Simulation summary

compound  symmetry  case  method  remark  result
half-Heusler TaFeSb  #216  (111) plane strained biaxially by +2.4%, remaining dimensions unchanged  r2SCAN  -  energy relative to the unstrained structure 24.98 meV/atom; avg. in-plane stress (+ = tension) 9.198 GPa
magnesium carbodiimide  #166  +2% strain applied along the [0001] axis  PBEsol  -  energy relative to the unstrained structure 4.631 meV/atom; uniaxial stress (tension positive) 7.005 GPa
ordered Mg0.75Zn0.25O  #47  -3% uniaxial deformation along [010], cell otherwise fixed  LDA  -  energy relative to the unstrained structure 9.648 meV/atom; uniaxial stress (tension positive) -11.55 GPa
α-quartz silicon(IV) oxide  -  (0001) plane strained biaxially by +2%, remaining dimensions unchanged  r2SCAN  -  energy relative to the unstrained structure 2.767 meV/atom; avg. in-plane stress (+ = tension) 1.697 GPa
Sc2GaAlN4  #123  biaxially strained by +1.2% in the (001) plane  PBEsol  -  energy relative to the unstrained structure 3.577 meV/atom; avg. in-plane stress (+ = tension) 4.829 GPa
Pb3Sn2Se4Te  #160  [0001]–[1-100] shear strain: +4.5%  HSE06  doubtful: the cells may differ in a second way, such as a distortion that only some of them made, so their differences needn't come from the stated change  energy relative to the unstrained structure 5.249 meV/atom; τ 1.584 GPa
rhombohedral Bi2Se3  R-3m  -3% uniaxial strain along [0001]  r²SCAN+D3(BJ)  -  energy relative to the unstrained structure 2.611 meV/atom; uniaxial stress (tension positive) -0.987 GPa
CuNb2Sb3  P-4m2  +0.75% uniaxial strain along [001]  PET-MAD-S 1.6 (machine-learned potential)  -  energy relative to the unstrained structure 0.546 meV/atom; uniaxial stress (tension positive) 1.138 GPa
Si7C  #25  +2.4% strain applied along the [010] axis  PBEsol  -  energy relative to the unstrained structure 5.017 meV/atom; uniaxial stress (tension positive) 3.854 GPa
half-Heusler TiPtGe  F-43m  +2% uniaxial strain along [001], other dimensions held  PET-OMat-S (machine-learned potential)  -  energy relative to the unstrained structure 4.299 meV/atom; uniaxial stress (tension positive) 3.723 GPa
HfSSe  #156  biaxially strained by +2% in the (0001) plane  PET-OMAD-S+D3(BJ) (machine-learned potential)  -  energy relative to the unstrained structure 7.285 meV/atom; avg. in-plane stress (+ = tension) 2.678 GPa
triclinic CaGe2O5  -  biaxially strained by +2% in the (100) plane  rigid-ion Morse (force field)  doubtful  energy relative to the unstrained structure 8.384 meV/atom; avg. in-plane stress (+ = tension) 5.528 GPa
3R-tungsten(IV) selenide  -  biaxially strained by -0.5% in the (0001) plane  r²SCAN+D3(BJ)  -  energy relative to the unstrained structure 0.816 meV/atom; avg. in-plane stress (+ = tension) -1.220 GPa
LiInTe2  P-3m1  -1.5% uniaxial strain along [11-20]  LDA  -  energy relative to the unstrained structure 1.141 meV/atom; uniaxial stress (tension positive) -0.912 GPa
TiSiC2  R3m  -1% biaxial strain in the (0001) plane  PBEsol  -  energy relative to the unstrained structure 3.018 meV/atom; avg. in-plane stress (+ = tension) -4.250 GPa
wurtzite BP  P63mc  +1.6% uniaxial strain along [11-20], other dimensions held  r2SCAN  -  energy relative to the unstrained structure 3.756 meV/atom; uniaxial stress (tension positive) 6.566 GPa
ilmenite-type zinc metatitanate  -  biaxially strained by -1.2% in the (0001) plane  r2SCAN  -  energy relative to the unstrained structure 4.015 meV/atom; avg. in-plane stress (+ = tension) -5.249 GPa
In5GaAs2Sb4  #5  biaxially strained by +4.5% in the (001) plane  PET-OMAD-S (machine-learned potential)  -  energy relative to the unstrained structure 26.16 meV/atom; avg. in-plane stress (+ = tension) 2.848 GPa
ordered Ba0.8Ca0.2Te  #139  biaxially strained by +1.6% in the (110) plane  PBEsol  -  energy relative to the unstrained structure 5.219 meV/atom; avg. in-plane stress (+ = tension) 1.251 GPa
Sn3GeS2Se6  #156  -1.2% strain applied along the [1-100] axis  r²SCAN+D3(BJ)  -  energy relative to the unstrained structure 1.228 meV/atom; uniaxial stress (tension positive) -1.323 GPa
CsCl-type ruthenium monoaluminide  -  -3% strain applied along the [111] axis  CHGNet 0.3.0 (machine-learned potential)  -  energy relative to the unstrained structure 5.321 meV/atom; uniaxial stress (tension positive) -4.546 GPa
Sr2CAs2ClBr  #8  -1.5% strain applied along the [010] axis  r2SCAN  -  energy relative to the unstrained structure 0.407 meV/atom; uniaxial stress (tension positive) -0.290 GPa
1T-HfSe2  P-3m1  -2.4% biaxial strain in the (0001) plane  r²SCAN+D3(BJ)+SOC  -  energy relative to the unstrained structure 14.08 meV/atom; avg. in-plane stress (+ = tension) -3.887 GPa
Ga2AlBP4  #156  biaxially strained by +1.5% in the (10-10) plane  r2SCAN  -  energy relative to the unstrained structure 5.621 meV/atom; avg. in-plane stress (+ = tension) 3.233 GPa
Pb3CdSnS5  #160  -0.5% strain applied along the [0001] axis  r2SCAN  -  energy relative to the unstrained structure 0.117 meV/atom; uniaxial stress (tension positive) -0.299 GPa
CuSn4  #68  -2% strain applied along the [010] axis  PBEsol  doubtful  energy relative to the unstrained structure 2.619 meV/atom
BaSr5SSe3Te2  #8  -2.4% strain applied along the [100] axis  PBEsol  -  energy relative to the unstrained structure 4.965 meV/atom; uniaxial stress (tension positive) -2.119 GPa
CaSr3S4  P4/mmm  +3% biaxial strain in the (100) plane  PBEsol  -  energy relative to the unstrained structure 15.11 meV/atom; avg. in-plane stress (+ = tension) 3.025 GPa
FeSi-type PtAl  -  +2.4% strain applied along the [111] axis  MACE-MPA-0 (machine-learned potential)  -  energy relative to the unstrained structure 4.462 meV/atom; uniaxial stress (tension positive) 3.936 GPa
NiAs-type NbS  P63/mmc  -3% biaxial strain in the (10-10) plane  MACE-MPA-0 (machine-learned potential)  -  energy relative to the unstrained structure 27.17 meV/atom; avg. in-plane stress (+ = tension) -9.123 GPa
ZnBiI  #63  -0.8% strain applied along the [001] axis  rVV10  -  energy relative to the unstrained structure 0.233 meV/atom; uniaxial stress (tension positive) -0.253 GPa
Rh2PdZn3  #123  biaxially strained by -0.5% in the (100) plane  PET-OMat-S (machine-learned potential)  -  energy relative to the unstrained structure 0.428 meV/atom; avg. in-plane stress (+ = tension) -0.949 GPa